Computed values

## Si<sub>0.63</sub>Ca<sub>0.14</sub>Zn<sub>0.12</sub>Zr<sub>0.11</sub>O<sub>1.74</sub> glass
r2SCAN+rVV10 results
remark: a learned potential made the glass
Cahill-Pohl minimum thermal conductivity at 300 K: 0.97 W/(m K)
Cahill-Pohl minimum thermal conductivity at high temperature: 1.1 W/(m K)
longitudinal speed of sound: 5.32 km/s
transverse speed of sound: 3.07 km/s

## amorphous Ge20In8Se72
r2SCAN+rVV10 results
remark: a learned potential made the glass; its conductivities tend to be high
Cahill-Pohl minimum thermal conductivity at 300 K: 0.27 W/(m K)
Cahill-Pohl minimum thermal conductivity at high temperature: 0.27 W/(m K)
longitudinal speed of sound: 2.26 km/s
transverse speed of sound: 1.23 km/s

## Hf<sub>0.38</sub>Ba<sub>0.37</sub>Zr<sub>0.25</sub>O<sub>1.63</sub> glass
r2SCAN+rVV10 results
remark: a learned potential made the glass
Cahill-Pohl minimum thermal conductivity at 300 K: 0.68 W/(m K)
Cahill-Pohl minimum thermal conductivity at high temperature: 0.72 W/(m K)
longitudinal speed of sound: 4.09 km/s
transverse speed of sound: 2.09 km/s

## Si-H glass (46 at.% H, balance Si, ρ = 1.951 g/cm³)
r2SCAN+rVV10 results
remark: a learned potential made the glass
Cahill-Pohl minimum thermal conductivity at 300 K: 1.1 W/(m K)
Cahill-Pohl minimum thermal conductivity at high temperature: 1.3 W/(m K)
longitudinal speed of sound: 6.48 km/s
transverse speed of sound: 3.55 km/s

## lanthanum silicon aluminum oxynitride glass (Si/(La+Si+Al) = 0.36, Al/(La+Si+Al) = 0.05, N/(N+O) = 0.21)
r2SCAN+rVV10 results
remark: a learned potential made the glass
Cahill-Pohl minimum thermal conductivity at 300 K: 0.81 W/(m K)
Cahill-Pohl minimum thermal conductivity at high temperature: 0.89 W/(m K)
longitudinal speed of sound: 4.76 km/s
transverse speed of sound: 2.45 km/s

## Sn<sub>0.4</sub>Zn<sub>0.36</sub>In<sub>0.24</sub>O<sub>1.52</sub> glass
r2SCAN+rVV10 results
remark: a learned potential made the glass
Cahill-Pohl minimum thermal conductivity at 300 K: 0.93 W/(m K)
Cahill-Pohl minimum thermal conductivity at high temperature: 1.0 W/(m K)
longitudinal speed of sound: 4.96 km/s
transverse speed of sound: 2.59 km/s

## Si<sub>0.5</sub>B<sub>0.25</sub>Na<sub>0.25</sub>O<sub>1.5</sub> glass
r2SCAN+rVV10 results
remark: a learned potential made the glass; the cells have voids
Cahill-Pohl minimum thermal conductivity at 300 K: 0.92 W/(m K)
Cahill-Pohl minimum thermal conductivity at high temperature: 1.0 W/(m K)
longitudinal speed of sound: 4.95 km/s
transverse speed of sound: 2.85 km/s

## In<sub>0.67</sub>Mg<sub>0.19</sub>W<sub>0.14</sub>O<sub>1.615</sub> glass
r2SCAN+rVV10 results
remark: a learned potential made the glass
Cahill-Pohl minimum thermal conductivity at 300 K: 0.86 W/(m K)
Cahill-Pohl minimum thermal conductivity at high temperature: 0.94 W/(m K)
longitudinal speed of sound: 4.65 km/s
transverse speed of sound: 2.34 km/s

## Ge<sub>0.27</sub>Sb<sub>0.38</sub>S<sub>0.35</sub> glass
r2SCAN+rVV10 results
remark: a learned potential made the glass; its conductivities tend to be high
Cahill-Pohl minimum thermal conductivity at 300 K: 0.36 W/(m K)
Cahill-Pohl minimum thermal conductivity at high temperature: 0.37 W/(m K)
longitudinal speed of sound: 2.85 km/s
transverse speed of sound: 1.60 km/s

## Sb<sub>0.16</sub>Te<sub>0.84</sub> glass
r2SCAN+rVV10 results
remark: a learned potential made the glass; its conductivities tend to be high
Cahill-Pohl minimum thermal conductivity at 300 K: 0.23 W/(m K)
Cahill-Pohl minimum thermal conductivity at high temperature: 0.24 W/(m K)
longitudinal speed of sound: 2.24 km/s
transverse speed of sound: 1.19 km/s

## amorphous Y83Si17 oxide
r2SCAN+rVV10 results
remark: a learned potential made the glass
Cahill-Pohl minimum thermal conductivity at 300 K: 0.96 W/(m K)
Cahill-Pohl minimum thermal conductivity at high temperature: 1.1 W/(m K)
longitudinal speed of sound: 5.67 km/s
transverse speed of sound: 2.91 km/s

## amorphous Si50Y29La21 oxide
r2SCAN+rVV10 results
remark: a learned potential made the glass
Cahill-Pohl minimum thermal conductivity at 300 K: 0.95 W/(m K)
Cahill-Pohl minimum thermal conductivity at high temperature: 1.1 W/(m K)
longitudinal speed of sound: 5.34 km/s
transverse speed of sound: 2.83 km/s

## silicon zirconium oxynitride glass (Zr/(Si+Zr) = 0.22, N/(N+O) = 0.29)
r2SCAN+rVV10 results
remark: a learned potential made the glass
Cahill-Pohl minimum thermal conductivity at 300 K: 1.2 W/(m K)
Cahill-Pohl minimum thermal conductivity at high temperature: 1.5 W/(m K)
longitudinal speed of sound: 6.85 km/s
transverse speed of sound: 3.87 km/s

## amorphous Si89La11 oxynitride with 21% N
r2SCAN+rVV10 results
remark: a learned potential made the glass
Cahill-Pohl minimum thermal conductivity at 300 K: 1.1 W/(m K)
Cahill-Pohl minimum thermal conductivity at high temperature: 1.3 W/(m K)
longitudinal speed of sound: 6.06 km/s
transverse speed of sound: 3.54 km/s

## C-H-B glass (15 at.% H and 5 at.% B, balance C, ρ = 1.950 g/cm³)
r2SCAN+rVV10 results
remark: a learned potential made the glass
Cahill-Pohl minimum thermal conductivity at 300 K: 1.8 W/(m K)
Cahill-Pohl minimum thermal conductivity at high temperature: 3.0 W/(m K)
longitudinal speed of sound: 10.8 km/s
transverse speed of sound: 6.23 km/s

## hafnium aluminum oxynitride glass (Al/(Hf+Al) = 0.05, N/(N+O) = 0.5)
r2SCAN+rVV10 results
remark: a learned potential made the glass
Cahill-Pohl minimum thermal conductivity at 300 K: 0.91 W/(m K)
Cahill-Pohl minimum thermal conductivity at high temperature: 1.0 W/(m K)
longitudinal speed of sound: 4.88 km/s
transverse speed of sound: 2.55 km/s